Calculated properties

1. orthorhombic Ca2 P1 Pt1 in Amm2: DFT (PBEsol) density of states within about 0.2 eV of the Fermi level 0.587 states/eV per atom, mean Fermi velocity 2.958 10⁵ m/s, shear modulus (Hill average) 29.52 GPa, Young's modulus (Hill average) 76.56 GPa, Drude plasma energy (mean over directions) 2.785 eV, resistivity times mean free path, ρλ (mean over directions) 24.47 10⁻¹⁶ Ω m²
2. orthorhombic In1 Nb3 in Cmmm: MS-B86bl density of states within about 0.2 eV of the Fermi level 0.951 states/eV per atom, energy relative to the P4/mmm structure 71.62 meV/atom
3. CaLaPrZn in I4/mmm: DFT (PBEsol) density of states within about 0.2 eV of the Fermi level 2.935 states/eV per atom, spin polarisation near the Fermi level 70.11 %, largest spin moment on one atom 2.233 μB
4. tetragonal Ba1 In3 Li1 in I4̄m2, using the BaZnIn₃ cell parameters: DFT (LDA) density of states within about 0.2 eV of the Fermi level 0.438 states/eV per atom
5. tetragonal Ca1 Li1 Pb1 in I4/mmm: DFT (LDA) density of states within about 0.2 eV of the Fermi level 0.670 states/eV per atom
6. orthorhombic Cu1 Pt3 Ti4 in Pmmm: DFT (r2SCAN) density of states within about 0.2 eV of the Fermi level 1.051 states/eV per atom
7. cubic Au7 Cu1 in Fm3̄m: DFT (PBEsol) density of states within about 0.2 eV of the Fermi level 0.308 states/eV per atom
8. tetragonal Au1 Ba1 Pb3 in I4mm, using the BaAuIn₃ cell parameters: MS0 density of states within about 0.2 eV of the Fermi level 0.363 states/eV per atom
9. tetragonal Hf4 Ni1 in I4/m, under 6 GPa: DFT (r2SCAN) density of states within about 0.2 eV of the Fermi level 1.166 states/eV per atom
10. tetragonal In2 Pd1 in I4/mcm, +0.8% (100) biaxial strain: DFT (PBEsol) density of states within about 0.2 eV of the Fermi level 0.374 states/eV per atom, energy relative to the unstrained cell 1.063 meV/atom, mean in-plane stress, positive in tension 0.983 GPa
11. hexagonal C2 Sb1 Ti4 Zn1 in P6̄m2, using the Ti₄AuC₂Sb cell parameters: DFT (PBEsol) density of states within about 0.2 eV of the Fermi level 0.525 states/eV per atom
12. RuAu3 in Pm-3m, on the lattice of RuPt3: BEEF-vdW density of states within about 0.2 eV of the Fermi level 1.282 states/eV per atom, mean Fermi velocity 2.640 10⁵ m/s